DFT results

With r2SCAN+rVV10, we obtain for Ru adatom on freestanding h-BN (monolayer) with a Stone-Wales bond-rotation defect (transition-state structure for through-plane migration across the sheet) (remark: the atom heals the defect) a deformation energy, E_def, of the 2D sheet of 0.96 eV.

With r2SCAN+rVV10, we obtain for one Se atom on free-standing monolayer h-BN with a single B vacancy whose 3 rim atoms are replaced by O (at the transition state for passing through) (remark: bonds of the sheet break open) a membrane deformation energy of 6.58 eV and a total magnetic moment of 0.00 Bohr magnetons.

With r2SCAN+rVV10, we obtain for one Ti atom on free-standing pristine monolayer WSe2 in the 1H phase, under 2% biaxial tension (transition-state structure for through-plane migration across the sheet) a deformation energy, E_def, of the 2D sheet of 5.09 eV.

Calculations on Hf single atom on freestanding graphene with a one-hexagon pore whose 6 edge atoms are singly passivated by F (transition-state structure for through-plane migration across the sheet) with r2SCAN+rVV10 yield a deformation energy, E_def, of the 2D sheet of 2.25 eV.